Computed values

ZnWO4 (P2/c), temperature: 300, mass of: W, mass: 92.9 by Boltzmann equation in PET-OMAD, on a structure that the potential relaxed and DFT didn't, with W's mass set to 92.9 -> mean phonon thermal conductivity at 300 K from ML-potential Boltzmann transport with mass substitution on one element 4.42 W/m-K, maximum directional κ_lat at T = 300 K from the phonon BTE with an ML potential and an artificial mass for one element 6.33 W/m-K, lowest directional κL at 300 K from the phonon Boltzmann transport equation using a machine-learning interatomic potential, with one element's mass modified 2.85 W/m-K, ratio of maximum to minimum directional lattice thermal conductivity at 300 K from the Boltzmann transport equation with a machine learning potential and a modified atomic mass for one element 2.22, average κL at 300 K without isotope scattering (MLIP, BTE, one element's mass altered) 4.45 W/m-K, mean relative phonon linewidth at 300 K (BTE, machine-learning potential, one element's mass changed) 2.64 %